Computed values

r2SCAN gives CdZnO2 (space group P3m1) a volume per atom of 14 Å3/atom.